SnGe<sub>2</sub> (space group P3m1), neutral interstitial F, 24-atom cell by DFT (r2SCAN) → DOS within ~0.4 eV of E<sub>F</sub> 0.128 states/eV per atom
BiSb3Te6 (space group Cm) by PBE+D3(BJ) → volume per atom 31.9 Å^3/atom
Ga<sub>2</sub>Al<sub>3</sub>PAs<sub>4</sub> (space group I-4m2), (100) face, 6.0 Å film by DFT (PBEsol) → ionization potential (IP) 5.24 eV
TiNbC<sub>2</sub> (space group R-3m), (10-10) face, 3.6 Å film by DFT (PBEsol) → specific surface energy 3.14 J m⁻²